## triclinic YAl2Hf3C5N (space group No. 1)
DFT (PBEsol) results
volume per atom: 12.3 A^3/atom

## tetragonal K2SrSb2O7 (space group No. 139)
MACE-MPA-0 (machine-learned potential) results
volume per atom: 15.0 A^3/atom

## tetragonal Al2Te3 (space group No. 109)
r2SCAN meta-GGA results
volume per atom: 35.9 A^3/atom

## Pb3Hg3S2Se4 (space group P-3m1)
DFT (PBEsol) results
volume per atom: 24.6 A^3/atom